Relaxed structures from a DFT study of an Al vacancy near the interface of Si3N4 on the polar faces of Al0.25Ga0.75N

They can include metastable forms and reference structures, such as a clean host or a free molecule. Learned potentials proposed many of the starting structures, and made any amorphous part.

A periodic cell (Al19Ga55H21N146Si50, charge +2, net moment 1 μB), relaxed in r2SCAN:
291
Lattice="11.4786 0 0 -0.4415 11.4701 0 -0.3003 -0.2072 23.7841" pbc="T T T"
H 7.331 10.363 0.012
N 10.221 1.228 0.48
N 0.023 6.655 0.451
N 9.181 4.431 0.676
Ga 1.87 7.098 0.683
N 2.168 8.98 0.703
N 6.996 2.017 0.781
N 6.099 5.053 0.751
N 10.587 9.704 0.801
N 4.316 11.134 0.786
N 3.8 2.804 0.883
N 0.785 3.578 0.868
N 8.322 7.391 0.916
N 5.269 8.1 0.85
N 1.661 0.451 0.983
N 3.132 5.89 1
N 7.499 10.458 1.002
Ga 8.754 2.514 1.222
Al 0.421 1.716 1.345
Ga 10.154 7.882 1.28
Al 9.276 10.997 1.303
Ga 6.563 0.308 1.401
Ga 3.386 0.952 1.443
Ga 5.697 3.231 1.388
Ga 10.949 4.896 1.367
Ga 7.833 5.59 1.438
Ga 3.945 9.368 1.449
Al 0.857 10.215 1.371
Al 4.835 6.339 1.495
Ga 7.006 8.665 1.523
Ga 2.578 4.216 1.556
N 8.814 2.494 3.241
N 9.281 10.938 3.225
N 0.382 1.777 3.271
N 10.982 4.816 3.289
N 5.109 6.418 3.279
N 10.169 7.837 3.258
N 0.892 10.054 3.289
N 6.566 0.225 3.355
N 3.509 1.023 3.399
N 5.686 3.336 3.352
N 7.905 5.53 3.36
N 7.006 8.671 3.435
N 3.938 9.352 3.379
N 2.572 4.233 3.639
Ga 1.706 0.498 3.912
Ga 10.113 1.233 3.946
Ga 7.016 2.025 3.927
Al 6.124 5.087 3.934
Ga 10.568 9.646 3.932
Ga 0.763 3.503 4.025
Ga 9.191 4.242 3.953
Ga 8.305 7.34 3.953
Al 5.268 8.066 3.974
Ga 7.495 10.457 3.965
Ga 4.402 11.212 4.025
Ga 3.971 2.813 4.056
Ga -0.276 6.489 4.083
Al 2.272 9.185 4.094
N 2.517 5.549 4.268
N 2.862 5.65 5.663
N 6.121 4.998 5.828
N 1.702 0.415 5.88
N 10.096 1.193 5.891
N 6.994 1.933 5.895
N 9.259 4.269 5.898
N -0.053 6.524 5.941
N 8.34 7.337 5.889
N 5.186 8.098 5.86
N 2.175 8.798 5.872
N 10.543 9.624 5.872
N 7.426 10.435 5.915
N 3.914 2.697 5.967
N 0.746 3.482 5.952
N 4.376 11.091 5.967
Ga 4.798 6.271 6.409
Al 6.558 0.19 6.539
Ga 8.762 2.466 6.526
Ga 7.876 5.532 6.493
Al 1.697 7.045 6.451
Ga 6.979 8.62 6.496
Al 3.931 9.329 6.537
Ga 3.465 0.911 6.584
Ga 0.368 1.674 6.587
Ga 5.691 3.231 6.555
Ga 2.543 3.91 6.573
Al 10.968 4.739 6.569
Ga 10.084 7.873 6.557
Ga 0.809 10.123 6.58
Ga 9.203 10.891 6.554
N 1.732 7.046 8.324
N 6.533 0.187 8.433
N 10.987 4.758 8.435
N 7.82 5.527 8.419
N 4.796 6.272 8.387
N 6.939 8.593 8.431
N 3.917 9.298 8.403
N 3.419 0.962 8.53
N 0.415 1.658 8.539
N 8.757 2.472 8.457
N 5.631 3.251 8.496
N 2.602 3.962 8.495
N 10.106 7.881 8.474
N 0.846 10.151 8.521
N 9.21 10.881 8.494
Ga 9.184 4.283 9.047
Al 6.094 5.005 9.037
Ga -0.038 6.57 9.033
Ga 8.306 7.329 9.021
Al 5.214 8.046 9.007
Ga 10.079 1.202 9.133
Ga 6.981 1.968 9.11
Al 3.903 2.716 9.122
Ga 3.019 5.775 9.088
Ga 2.155 8.813 9.112
Ga 7.421 10.377 9.094
Ga 4.312 11.101 9.084
Al 1.718 0.417 9.191
Ga 0.829 3.475 9.166
Ga 10.552 9.666 9.214
N 6.116 4.983 10.927
N -0.017 6.618 10.943
N 8.336 7.358 10.918
N 5.201 8.051 10.889
N 3.897 2.734 11.009
N 9.184 4.292 10.957
N 2.958 5.813 11.023
N 7.422 10.387 11.046
N 4.258 11.019 11.011
N 1.678 0.423 11.098
N 10.06 1.27 11.065
N 7.034 1.959 11.069
N 0.809 3.466 11.145
N 2.173 8.773 11.066
N 10.551 9.731 11.21
Ga 10.958 4.845 11.54
Ga 6.457 0.146 11.603
Al 8.78 2.558 11.595
Ga 5.663 3.21 11.64
Ga 7.846 5.6 11.59
Ga 4.775 6.248 11.561
Ga 10.091 7.876 11.606
Ga 6.971 8.571 11.56
Al 3.923 9.234 11.602
Ga 3.465 0.937 11.731
Al 0.344 1.674 11.675
Al 1.666 7.043 11.683
Ga 2.6 4.029 11.795
Ga 9.119 11.002 11.78
Ga 0.938 10.088 11.882
H 0.22 1.475 13.249
H 3.671 1.093 13.298
N 6.086 0.013 13.43
N 8.938 2.938 13.393
N 6.967 8.274 13.443
N 10.785 5.194 13.457
N 8.063 5.762 13.498
N 5 6.102 13.451
N 1.387 7.143 13.546
N 9.982 7.808 13.492
N 4.049 8.683 13.546
N 5.569 3.137 13.729
N 2.944 4.272 13.659
N 9.018 -0.013 13.806
N 1.561 9.823 13.812
H 6.542 3.392 13.944
H -0.026 4.528 13.882
Si 9.138 4.56 13.943
H 4.253 9.62 13.934
Si 8.383 7.41 14.007
Si 5.479 7.612 14.044
Si -0.222 6.836 14.118
Si 4.548 4.652 14.217
H 0.437 2.647 14.311
Si 2.374 8.337 14.317
H 9.316 10.964 14.365
Si 5.613 1.347 14.466
Si 6.952 11.181 14.49
Si 8.838 1.718 14.576
N 0.543 3.391 15.012
Si 2.164 3.901 15.126
Si 0.889 10.606 15.107
N 7.262 1.382 15.156
N 1.523 0.808 15.379
N 10.662 10.654 15.532
N 9.194 4.321 15.611
N 3.364 2.746 15.715
N 8.453 7.863 15.71
N 4.655 0.474 15.776
N 10.09 1.839 15.779
N 5.678 7.658 15.754
N 6.58 10.18 15.794
N 4.702 4.844 15.947
N -0.393 6.799 15.869
Si 10.608 3.461 16.039
N 2.8 8.053 16.006
Si -0.102 0.813 16.137
Si 3.019 1.184 16.148
H 9.028 5.117 16.213
N 1.942 5.262 16.246
Si 7.025 8.593 16.296
Si 9.794 7.594 16.744
Si 4.362 7.937 16.748
N 1.274 10.024 16.749
Si 4.532 3.356 16.846
Si 5.26 10.871 16.781
H 6.418 2.078 16.938
Si 0.492 5.76 17.002
Si 3.435 5.404 17.053
Si -0.376 10.203 17.151
N 4.236 9.584 17.391
N 11.066 4.221 17.478
Si 2.502 9.178 17.451
N 5.69 2.38 17.592
H 6.795 6.045 17.683
N 2.591 1.356 17.799
N 10.287 8.923 17.797
N -0.15 0.32 17.866
N 9.383 6.445 17.938
N 6.837 0.129 18.039
N 4.044 6.713 17.956
N 7.07 8.778 18.01
N 3.483 4.018 18.06
H 2.021 0.625 18.196
N 0.596 6.762 18.44
H 8.746 2.152 18.497
Si 7.91 6.001 18.641
Si 7.361 10.371 18.736
Si 2.658 2.743 18.792
Si 10.053 3.9 18.914
Si 5.907 1.288 19.015
N 9.634 2.218 18.99
N 8.345 4.442 19.203
Si 10.551 6.53 19.212
N 2.1 8.869 19.199
Si 10.352 0.694 19.272
N 8.967 10.681 19.369
Si 10.102 9.308 19.499
Si 6.477 8.143 19.566
Si 4.264 6.295 19.676
N 4.962 -0.039 19.837
N 1.28 3.04 19.825
Si 1.598 7.285 19.777
N 10.922 5.002 19.941
N 3.78 2.333 20.003
N 5.413 4.921 20.03
N 2.551 5.877 20.134
N 7.473 6.878 20.091
N 4.873 7.944 20.136
N 6.376 2.489 20.241
N 9.89 7.78 20.177
N 6.623 9.77 20.177
Si 7.094 4.052 20.288
N 2.131 0.339 20.387
Si 1.707 10.086 20.441
Si 1.125 4.668 20.452
N -0.037 9.898 20.467
Si 4.875 3.393 20.621
Si 3.759 0.777 20.671
Si 4.769 9.758 20.666
Si 1.115 1.619 20.914
N 10.979 0.952 21.002
H -0.4 10.713 20.978
Si 8.656 7.393 21.301
N 0.693 7.386 21.427
H 0.174 8.268 21.394
N 3.123 9.9 21.56
Si 7.253 10.113 21.768
N 8.369 0.301 22.026
N 7.331 4.316 22.034
N 0.765 4.856 22.178
N 9.49 6.029 22.186
N 8.191 8.759 22.183
H 7.56 0.856 22.332
N 4.484 3.686 22.282
N 5.527 10.18 22.273
N 4.051 0.987 22.362
Si 9.812 1.273 22.359
N 1.65 2.319 22.414
N 10.114 3.056 22.397
Si -0.248 6.235 22.392
H 5.482 6.173 22.387
Si 8.934 4.406 22.677
Si 5.76 4.779 22.785
Si 4.054 10.875 22.811
Si 3.398 2.466 22.921
Si 0.372 3.38 22.906
H 1.994 8.986 23.486
H 5.013 7.977 23.616
H 10.22 9.478 23.56
H 7.952 7.341 23.687

A periodic cell (Al19Ga55H21N146Si50, charge +2, net moment 1 μB), relaxed in r2SCAN:
291
Lattice="11.4786 0 0 -0.4415 11.4701 0 -0.3003 -0.2072 23.7841" pbc="T T T"
H 7.32 10.395 0.023
N 10.219 1.266 0.489
N 0.033 6.684 0.506
N 9.182 4.457 0.674
N 6.086 5.074 0.746
N 6.992 2.041 0.784
N 3.822 2.8 0.812
N 0.755 3.595 0.807
N 2.135 8.993 0.799
N 10.578 9.747 0.817
N 4.304 11.164 0.786
N 8.292 7.423 0.907
N 5.237 8.12 0.87
N 1.65 0.506 0.989
N 3.099 5.917 1.034
N 7.487 10.486 1.014
Ga 2.569 4.225 1.067
Ga 8.747 2.55 1.242
Ga 1.752 7.165 1.331
Ga 10.122 7.925 1.305
Al 9.268 11.034 1.321
Ga 6.55 0.334 1.424
Al 0.423 1.767 1.387
Ga 5.7 3.258 1.397
Ga 10.947 4.942 1.386
Ga 7.831 5.625 1.442
Al 0.851 10.266 1.414
Ga 3.372 0.983 1.474
Al 4.812 6.353 1.516
Ga 6.976 8.69 1.54
Ga 3.912 9.398 1.485
N 1.477 7.407 3.23
N 9.274 11.024 3.235
N 0.445 1.931 3.317
N 8.816 2.552 3.253
N 10.995 4.895 3.302
N 5.096 6.458 3.296
N 10.073 7.915 3.27
N 0.878 10.179 3.331
N 6.542 0.267 3.372
N 3.506 1.139 3.426
N 5.686 3.379 3.353
N 7.898 5.569 3.36
N 6.978 8.716 3.449
N 3.909 9.41 3.411
Ga 1.713 0.548 3.947
Ga 7.022 2.055 3.936
Al 6.126 5.127 3.94
Ga 10.56 9.704 3.922
Ga 10.145 1.316 3.953
Ga 9.222 4.312 3.955
Ga -0.113 6.657 3.981
Ga 8.304 7.389 3.954
Al 5.237 8.119 3.982
Al 2.171 8.967 3.998
Ga 7.484 10.501 3.967
Ga 4.36 11.228 4.036
Ga 0.81 3.699 4.121
Ga 4.014 2.91 4.153
N 2.728 4.708 4.44
N 2.883 5.529 5.639
N 6.123 4.991 5.836
N 1.701 0.435 5.917
N 10.094 1.207 5.899
N 6.994 1.942 5.909
N 9.251 4.281 5.908
N -0.073 6.521 5.916
N 8.322 7.349 5.897
N 5.164 8.084 5.874
N 2.169 8.788 5.878
N 10.536 9.637 5.873
N 7.417 10.444 5.923
N 3.924 2.683 6.048
N 0.73 3.486 6.034
N 4.372 11.096 5.984
Ga 4.767 6.237 6.382
Al 1.679 7.011 6.386
Al 6.549 0.193 6.538
Ga 8.764 2.481 6.524
Ga 7.872 5.547 6.487
Ga 10.091 7.865 6.521
Ga 6.96 8.622 6.486
Al 3.893 9.323 6.512
Ga 0.828 10.105 6.547
Ga 9.202 10.894 6.541
Ga 3.465 0.891 6.607
Ga 0.358 1.669 6.605
Ga 5.707 3.235 6.585
Al 10.95 4.779 6.571
Ga 2.525 3.86 6.673
N 1.741 7.017 8.298
N 6.53 0.186 8.442
N 7.814 5.527 8.425
N 4.791 6.26 8.393
N 6.935 8.591 8.432
N 3.915 9.292 8.4
N 8.757 2.472 8.466
N 5.634 3.247 8.53
N 10.978 4.759 8.452
N 10.106 7.878 8.461
N 0.847 10.145 8.517
N 9.207 10.883 8.493
N 3.42 0.951 8.562
N 0.411 1.652 8.567
N 2.598 3.943 8.575
Ga 9.177 4.285 9.041
Al 6.093 5.009 9.036
Ga -0.035 6.574 9.012
Ga 8.309 7.332 9.002
Al 5.209 8.039 8.985
Ga 10.075 1.196 9.13
Ga 6.988 1.959 9.109
Al 3.911 2.694 9.143
Ga 3.02 5.773 9.088
Ga 2.151 8.798 9.074
Ga 7.421 10.371 9.076
Ga 4.312 11.085 9.077
Al 1.714 0.403 9.194
Ga 0.805 3.468 9.178
Ga 10.554 9.659 9.181
N 6.118 4.98 10.94
N -0.015 6.616 10.937
N 8.338 7.353 10.911
N 5.201 8.038 10.883
N 3.907 2.717 11.04
N 9.181 4.288 10.96
N 2.961 5.8 11.049
N 7.426 10.379 11.039
N 4.262 11.005 11.017
N 1.68 0.416 11.116
N 10.062 1.265 11.071
N 7.038 1.949 11.078
N 2.171 8.758 11.053
N 0.806 3.462 11.171
N 10.553 9.724 11.197
Ga 10.951 4.849 11.529
Ga 6.973 8.565 11.54
Ga 6.465 0.13 11.589
Al 8.783 2.553 11.591
Ga 5.679 3.204 11.624
Ga 7.854 5.601 11.578
Ga 4.781 6.246 11.551
Ga 10.09 7.875 11.587
Al 3.919 9.22 11.58
Ga 3.472 0.909 11.735
Al 0.341 1.666 11.681
Al 1.662 7.039 11.672
Ga 2.605 4.007 11.752
Ga 9.125 10.99 11.756
Ga 0.933 10.073 11.855
H 3.702 1.085 13.307
H 0.215 1.499 13.261
N 6.11 -0.003 13.424
N 8.932 2.938 13.393
N 6.965 8.272 13.434
N 10.769 5.199 13.451
N 8.049 5.763 13.499
N 4.985 6.101 13.46
N 9.981 7.807 13.482
N 4.047 8.674 13.54
N 1.399 7.108 13.552
N 2.994 4.235 13.699
N 9.036 -0.019 13.802
N 5.594 3.131 13.755
N 1.553 9.797 13.806
H 6.577 3.372 13.94
H -0.044 4.531 13.865
Si 9.127 4.561 13.939
H 4.248 9.617 13.917
Si 8.383 7.412 14.001
Si 5.48 7.625 14.042
Si -0.23 6.834 14.113
Si 4.626 4.647 14.246
H 0.448 2.673 14.296
Si 2.378 8.326 14.315
Si 5.654 1.33 14.447
H 9.339 10.959 14.354
Si 6.976 11.164 14.482
Si 8.855 1.707 14.564
N 0.537 3.416 15.005
Si 0.894 10.598 15.096
N 7.282 1.368 15.152
Si 2.126 3.955 15.173
N 1.539 0.807 15.354
N 10.673 10.661 15.525
N 9.183 4.327 15.61
N 3.324 2.8 15.73
N 8.457 7.865 15.706
N 4.667 0.509 15.757
N 10.104 1.846 15.767
N 5.684 7.659 15.751
N 6.585 10.177 15.789
N -0.39 6.807 15.864
Si 10.598 3.473 16.037
N 4.738 4.851 15.963
N 2.807 8.05 16.005
Si -0.093 0.817 16.127
Si 3.032 1.183 16.11
H 9.023 5.127 16.209
N 1.952 5.299 16.259
Si 7.032 8.591 16.301
Si 9.798 7.603 16.746
Si 4.371 7.954 16.745
N 1.283 10.031 16.738
Si 5.276 10.883 16.776
H 6.443 2.085 16.926
Si 4.571 3.377 16.861
Si 0.483 5.783 17.013
Si 3.453 5.429 17.063
Si -0.365 10.211 17.147
N 4.238 9.603 17.367
N 11.076 4.232 17.466
Si 2.506 9.183 17.451
N 5.709 2.379 17.578
H 6.812 6.061 17.687
N 2.6 1.38 17.76
N 10.293 8.935 17.788
N -0.128 0.334 17.856
N 9.398 6.453 17.941
N 6.856 0.138 18.026
N 3.491 4.018 18.038
N 4.064 6.729 17.956
N 7.077 8.781 18.012
H 1.944 0.684 18.096
N 0.601 6.775 18.442
H 8.751 2.159 18.492
Si 7.926 6.012 18.647
Si 7.373 10.375 18.735
Si 2.666 2.746 18.79
Si 10.062 3.908 18.908
Si 5.927 1.288 19.016
N 9.649 2.226 18.967
N 8.358 4.448 19.194
Si 10.562 6.538 19.229
N 2.111 8.872 19.186
Si 10.362 0.705 19.269
N 8.979 10.694 19.353
Si 10.108 9.318 19.493
Si 6.5 8.147 19.58
Si 4.28 6.31 19.683
N 4.983 -0.042 19.805
N 1.294 3.049 19.809
Si 1.605 7.293 19.789
N 10.933 5.001 19.931
N 3.812 2.325 19.968
N 5.423 4.925 19.996
N 2.565 5.879 20.115
N 7.494 6.88 20.101
N 4.89 7.951 20.133
N 6.399 2.499 20.227
N 9.895 7.796 20.172
N 6.64 9.778 20.178
N 2.141 0.347 20.341
Si 7.115 4.065 20.291
N -0.027 9.912 20.446
Si 1.717 10.09 20.426
Si 1.13 4.681 20.454
Si 3.773 0.76 20.637
Si 4.895 3.397 20.597
Si 4.781 9.763 20.666
Si 1.123 1.615 20.894
N 10.985 0.961 20.994
H -0.39 10.721 20.966
Si 8.688 7.399 21.321
N 0.708 7.394 21.402
H 0.174 8.264 21.364
N 3.134 9.917 21.53
Si 7.26 10.116 21.779
N 8.373 0.305 22.031
N 7.341 4.349 22.027
N 0.782 4.858 22.176
N 9.543 6.052 22.2
N 8.204 8.769 22.179
N 4.074 0.974 22.316
N 4.497 3.686 22.25
N 5.528 10.181 22.267
H 7.57 0.852 22.365
Si 9.809 1.281 22.375
N 1.656 2.322 22.384
N 10.096 3.066 22.363
H 5.461 6.173 22.364
Si -0.173 6.275 22.478
Si 8.946 4.443 22.683
Si 0.332 3.372 22.849
Si 5.762 4.791 22.785
Si 4.051 10.868 22.817
Si 3.428 2.436 22.859
H 4.968 7.991 23.635
H 1.922 8.797 23.563
H 10.236 9.524 23.576
H 7.918 7.378 23.681

A periodic cell (Al19Ga55H21N146Si50, charge +3), relaxed in r2SCAN:
291
Lattice="11.4786 0 0 -0.4415 11.4701 0 -0.3003 -0.2072 23.7841" pbc="T T T"
H 7.216 10.269 0.017
N 10.163 1.191 0.465
N 0.013 6.621 0.538
N 9.134 4.402 0.677
N 6.965 1.97 0.801
N 3.791 2.708 0.816
N 0.688 3.508 0.803
N 6.019 5.033 0.801
N 2.104 8.884 0.823
N 10.538 9.671 0.802
N 4.284 11.057 0.773
N 1.61 0.407 0.945
N 8.262 7.367 0.906
N 5.186 7.963 1.021
N 7.427 10.393 1
Ga 2.5 4.097 1.06
N 3.024 5.788 1.071
Ga 8.728 2.488 1.198
Al 0.367 1.657 1.302
Ga 5.665 3.182 1.347
Ga 10.102 7.853 1.308
Al 9.215 10.95 1.273
Ga 6.511 0.256 1.397
Ga 3.338 0.865 1.38
Ga 10.906 4.894 1.35
Ga 7.793 5.575 1.417
Ga 1.71 7.073 1.444
Al 0.813 10.172 1.39
Ga 3.866 9.316 1.488
Al 4.686 6.206 1.557
Ga 6.951 8.612 1.551
N 0.354 1.761 3.237
N 8.796 2.526 3.233
N 9.208 10.927 3.206
N 3.48 0.944 3.348
N 5.662 3.332 3.335
N 10.923 4.871 3.276
N 1.629 7.234 3.345
N 10.061 7.843 3.278
N 0.844 10.11 3.311
N 6.518 0.204 3.36
N 7.753 5.57 3.356
N 3.881 9.325 3.422
N 6.9 8.591 3.462
N 4.626 6.287 3.639
Ga 1.672 0.444 3.915
Ga 10.057 1.204 3.927
Ga 7.048 1.985 3.914
Ga 9.13 4.309 3.939
Ga 10.538 9.643 3.913
Ga 0.445 3.454 4.02
Al 6.098 5.012 4.049
Ga -0.037 6.636 3.975
Ga 8.315 7.358 3.986
Al 2.118 8.888 3.989
Ga 7.445 10.423 3.964
Ga 4.358 11.11 4.034
Ga 4.157 2.518 4.071
Al 5.184 8.146 4.096
N 3.404 5.767 4.242
N 3.256 5.897 5.58
N 1.713 0.477 5.877
N 10.124 1.247 5.87
N 7.007 1.974 5.882
N 3.928 2.763 5.908
N 0.812 3.578 5.863
N 9.287 4.311 5.876
N 6.165 5.044 5.893
N 0.006 6.566 5.919
N 8.361 7.374 5.914
N 5.24 8.196 5.94
N 2.198 8.88 5.885
N 10.555 9.665 5.864
N 7.45 10.482 5.909
N 4.385 11.156 5.976
Al 1.711 7.167 6.447
Al 6.573 0.227 6.544
Ga 8.786 2.51 6.522
Ga 2.594 4.02 6.484
Al 10.998 4.84 6.532
Ga 7.938 5.577 6.531
Ga 10.134 7.898 6.54
Ga 7.036 8.688 6.541
Ga 3.459 0.945 6.597
Ga 0.401 1.72 6.577
Ga 5.729 3.271 6.585
Ga 4.942 6.398 6.564
Al 3.914 9.4 6.563
Ga 0.837 10.159 6.56
Ga 9.236 10.929 6.552
N 1.781 7.085 8.314
N 6.562 0.228 8.433
N 8.783 2.512 8.446
N 2.647 4.033 8.411
N 11.023 4.794 8.4
N 7.863 5.563 8.442
N 3.949 9.349 8.427
N 3.445 1.018 8.524
N 0.446 1.717 8.514
N 5.658 3.293 8.5
N 4.865 6.331 8.473
N 10.145 7.918 8.466
N 6.983 8.641 8.463
N 0.873 10.198 8.513
N 9.242 10.926 8.489
Ga -0.001 6.609 9.025
Ga 8.353 7.372 9.042
Ga 10.109 1.243 9.128
Ga 7.012 1.999 9.121
Al 3.927 2.769 9.115
Ga 0.868 3.532 9.139
Ga 9.231 4.315 9.051
Al 6.147 5.04 9.08
Ga 3.058 5.829 9.097
Al 5.256 8.119 9.058
Ga 2.184 8.865 9.122
Ga 7.459 10.426 9.113
Ga 4.34 11.15 9.098
Al 1.74 0.458 9.186
Ga 10.585 9.704 9.213
N 0.015 6.645 10.935
N 8.37 7.388 10.934
N 5.234 8.094 10.926
N 3.921 2.777 10.996
N 9.223 4.316 10.956
N 6.153 5.006 10.953
N 2.991 5.843 11.023
N 4.282 11.06 11.017
N 1.704 0.456 11.087
N 10.092 1.301 11.056
N 7.061 1.989 11.07
N 0.849 3.502 11.112
N 2.201 8.805 11.072
N 7.453 10.422 11.057
N 10.58 9.76 11.212
Ga 10.993 4.873 11.541
Ga 6.485 0.175 11.615
Al 8.81 2.584 11.596
Ga 7.887 5.626 11.602
Ga 4.809 6.278 11.575
Ga 10.127 7.905 11.618
Ga 7.008 8.604 11.584
Al 3.949 9.274 11.628
Ga 3.486 0.977 11.727
Al 0.377 1.711 11.661
Ga 5.689 3.234 11.657
Al 1.694 7.072 11.686
Ga 2.627 4.063 11.801
Ga 9.151 11.032 11.79
Ga 0.965 10.118 11.887
H 0.259 1.516 13.233
H 3.683 1.129 13.293
N 6.106 0.016 13.435
N 8.959 2.944 13.393
N 10.813 5.198 13.455
N 8.092 5.77 13.505
N 5.019 6.11 13.461
N 1.411 7.149 13.547
N 10.012 7.816 13.501
N 6.994 8.281 13.458
N 4.072 8.696 13.561
N 5.592 3.142 13.734
N 2.966 4.276 13.664
N 9.039 -0.007 13.806
N 1.587 9.831 13.811
H 0 4.53 13.884
Si 9.164 4.565 13.946
H 6.564 3.398 13.953
Si 8.412 7.416 14.016
H 4.273 9.628 13.964
Si -0.196 6.838 14.127
Si 5.501 7.619 14.054
Si 4.569 4.657 14.226
H 0.455 2.646 14.306
Si 2.397 8.342 14.322
H 9.338 10.971 14.367
Si 5.634 1.347 14.475
Si 6.973 11.179 14.496
Si 8.856 1.723 14.577
N 0.561 3.389 15.009
Si 2.182 3.894 15.129
Si 0.903 10.602 15.109
N 7.282 1.382 15.162
N 1.535 0.803 15.381
N 10.676 10.643 15.528
N 9.214 4.317 15.611
N 3.383 2.736 15.715
N 8.474 7.853 15.718
N 4.672 0.465 15.778
N 10.108 1.832 15.777
N 5.696 7.648 15.763
N 6.597 10.171 15.796
N -0.374 6.783 15.875
Si 10.627 3.453 16.038
N 4.72 4.833 15.957
N 2.815 8.041 16.009
Si -0.09 0.801 16.139
Si 3.034 1.174 16.146
H 9.046 5.106 16.22
N 1.957 5.246 16.256
Si 7.043 8.581 16.3
N 1.287 10.014 16.747
Si 9.811 7.574 16.753
Si 4.377 7.923 16.754
Si 5.272 10.856 16.782
H 6.438 2.065 16.944
Si 4.55 3.34 16.851
Si 0.504 5.741 17.012
Si 3.448 5.387 17.061
Si -0.365 10.185 17.147
N 4.248 9.57 17.396
N 11.077 4.201 17.483
Si 2.511 9.16 17.45
N 5.71 2.365 17.6
H 6.799 6.03 17.699
N 2.609 1.341 17.799
N 10.305 8.904 17.799
N -0.143 0.303 17.863
N 9.393 6.422 17.944
N 6.862 0.111 18.039
N 4.053 6.697 17.961
N 7.084 8.752 18.014
N 3.502 3.998 18.07
H 2.037 0.606 18.188
H 8.754 2.129 18.454
N 0.599 6.731 18.455
Si 7.921 5.983 18.649
Si 7.372 10.344 18.738
Si 2.661 2.728 18.792
Si 10.053 3.874 18.913
Si 5.938 1.265 19.014
N 9.626 2.193 18.978
N 8.344 4.423 19.218
Si 10.556 6.5 19.228
N 2.101 8.839 19.191
Si 10.346 0.67 19.255
N 8.974 10.654 19.366
Si 10.108 9.283 19.496
Si 6.49 8.111 19.567
Si 4.259 6.277 19.677
N 4.982 -0.062 19.821
N 1.272 3.017 19.816
Si 1.597 7.26 19.793
N 3.755 2.313 20.034
N 10.915 4.968 19.951
N 5.406 4.907 20.052
N 2.553 5.85 20.143
N 7.485 6.85 20.108
N 4.883 7.916 20.133
N 9.893 7.759 20.179
N 6.629 9.739 20.177
N 6.375 2.478 20.252
Si 7.082 4.054 20.296
N 2.131 0.301 20.364
Si 1.704 10.046 20.431
Si 1.118 4.649 20.453
N -0.037 9.87 20.469
Si 3.762 0.73 20.64
Si 4.872 3.368 20.614
Si 4.775 9.717 20.649
Si 1.109 1.578 20.881
N 10.967 0.931 20.991
H -0.399 10.68 20.985
Si 8.678 7.37 21.317
N 0.698 7.361 21.431
H 0.159 8.229 21.388
N 3.126 9.857 21.53
Si 7.246 10.07 21.77
N 8.34 0.267 22.002
N 7.299 4.337 22.057
N 0.764 4.813 22.192
N 9.526 6.021 22.224
N 8.195 8.731 22.2
H 7.521 0.831 22.256
N 4.056 0.913 22.336
Si 9.773 1.238 22.323
N 4.477 3.644 22.288
N 5.521 10.121 22.274
N 1.626 2.273 22.394
N 10.05 3.026 22.365
H 5.407 6.168 22.43
Si -0.183 6.235 22.48
Si 8.913 4.415 22.674
Si 3.4 2.38 22.841
Si 0.294 3.323 22.829
Si 5.716 4.771 22.793
Si 4.033 10.791 22.791
H 1.881 8.646 23.585
H 10.187 9.431 23.56
H 7.907 7.349 23.679
H 4.91 7.714 23.78
